Calculated properties

SiH3OCH(CH3)2/C54-TiSi2(131) (Si/Ti-terminated, axis convention a < b < c) / rev-vdW-DF2 (remark: some starts fell apart, so it may be short-lived) / shortest O-Ti distance (adsorbate O, surface Ti) 1.98 Å / shortest Si-Ti distance (adsorbate Si, surface Ti) 2.60 Å / shortest H-Ti distance (adsorbate H, surface Ti) 1.83 Å / intra-adsorbate C–C bond length 1.52 Å / d(C–O) in the adsorbate 1.47 Å / d(O–Si) in the adsorbate 1.82 Å